DFT results

Within HISS, B on C's site next to interstitial H in 4H-SiC (P63mc) (on the quasi-cubic site of C, net spin 1 μB at charge -1 and 0 μB at charge -2) (remark: one charge is never the lowest (negative U); the pair isn't bound at some charges; one vibration describes it poorly; from an extrapolated curve; such values missed their lab check) is found to have a Huang–Rhys factor on the q = -2 potential energy surface, starting from the q = -1 structure of 18. An ordered monolayer of the phosphonic acid C12H27O3P (R-PO(OH)2 → RPO3H* + H*, R = dodecyl, H* on a surface anion) on unmodified RuO2 (110) surface was studied in BEEF-vdW on rev-vdW-DF2 geometries (remark: not checked against measurements; r2SCAN+rVV10's magnetism here may be an artefact; a small difference, which magnifies errors; at one density or more, not every molecule is bonded to the surface; at one density or more, protons moved, so the layer isn't quite the equation's product; at one density or more, without spin, though the layer may be magnetic; at one density or more, a proton has passed between the heads, so the equation gives their average form), where its ΔE per added molecule (3.40 → 5.10 molecules/nm², ΔE < 0 favorable) equals -1.5 eV. Within r2SCAN on HSE06 geometries, a Hg-on-Si substitution (Hg_Si) in beta-Si3N4 (charge -1, spin 1/2, about Cs symmetry, nucleus: Si with 4 N at 1.66 to 1.75 Å, 4.17 Å from the atom with the most spin, mean of 2 alike) (remark: the isotropic part lacks core polarization) is found to have an isotropic hyperfine interaction with the ²⁹Si nucleus of 3.09 MHz and a b(²⁹Si) (A∥ = a + 2b) of -0.64 MHz. The ligand transfer F* + SiCl4 → Cl* + SiFCl3, which hands Cl to a top Ga atom (originally bonded to 5 F; already with 2 Cl in place of as many F) on fivefold-coordinated site on GaF3(01-12) (2.01 nm² surface cell) was studied in rev-vdW-DF2//r2SCAN+rVV10 (remark: not checked against measurements; other bonds change too; the ligand ends on another atom), where its ΔE_rxn (separated reactants → separated products) equals -0.78 eV and its product desorption energy equals -0.01 eV. Si2Cl6 adsorbed on Si-terminated C54-TiSi2(111) precovered with 13.2 F per nm² (1.36 nm² cell) was studied in rev-vdW-DF2 (remark: the surface itself rearranges; the layer rearranges into a lower form than its reference; the layer has a lower arrangement that the search missed; the search may have missed a lower arrangement of the layer; may include a further rebuilding of the surface; the layer is metastable), where its internal Cl-Si bond length of the adsorbate equals 2.05 angstrom and its Si–Si bond distance in the adsorbate equals 2.37 angstrom. Within HSE06 ΔSCF on r2SCAN+rVV10 geometries, a surface Zr atom (bonded to 6 O, and to O of the adsorbate; 1.6 Å below the adsorbate-free surface's top heavy atom) beside intact adsorbed W(CO)6 on OH-terminated m-ZrO2(-111) (4.5 bridging OH nm⁻²) (at a coverage of 0.75/nm²) (remark: its lab check passed, but had no case like this; less sure for a transition metal in a compound) is found to have a Zr 3d5/2 binding energy shift relative to the substrate peak of -0.21 eV. Within HSE06 ΔSCF on r2SCAN geometries, an O atom (neighbours Ga at 1.84 Å (which has 4 O), Zn at 1.92 Å (3 O), Zn at 1.93 Å (4 O); 2.82 Å from the defect) at an O vacancy holding one H (charge -1; as H on metal; the missing O was bonded to 1 Ga and 3 Zn; nearest metals Zn at 1.7 Å, Zn at 1.9 Å, Ga at 2.2 Å, Zn at 2.6 Å and Ga at 3.2 Å) in amorphous gallium-zinc oxide (1:1 Ga:Zn) (remark: not checked against measurements; a learned potential made the glass; metals trap two of the electrons; without the cell's charged background, about 0.2 eV higher per unit of positive charge) is found to have an O 1s core-level shift (CLS) from the mean O binding energy in the pristine film of -0.49 eV. The Al_Ir–F_Ir pair (with F off-center) in Ir (Fm-3m) (cell with 108 lattice sites, actual separation 4.23 Å, nominal site separation 3.85 Å, no bridging host atom, F 3-fold coordinated to Ir) was studied in r2SCAN (remark: this method missed its lab check on indium's pairs in Cu and Ag; may include binding to the vacancy beside F), where its binding energy E_b (positive values indicate an attractive interaction) equals -0.177 eV.